crystal, system, theory, restoring force on Br at 14.8 fs [eV/Å], restoring force on Br at 28.3 fs [eV/Å], restoring force on Br at 43.3 fs [eV/Å], restoring force on Br at 58.3 fs [eV/Å], restoring force on Br at 76.3 fs [eV/Å], restoring force on Br at 92.8 fs [eV/Å]
"aminated monoclinic HfO2(001), with 3.8 bridging NH2 and 3.8 bridging OH per nm², then modified (NH2 replaced by Br: 0.9 per nm²)", "recoil ejection of Br from the surface, kick along the outward normal to the Br atom, which has 1 Br-Hf bond to the surface and lies 0.19 Å below the highest atom, 1.06 nm² cell at 0 K, one trajectory after a recoil of 5.912 eV", r2SCAN molecular dynamics, 1.19, 1.16, 0.96, 0.86, 0.71, 0.62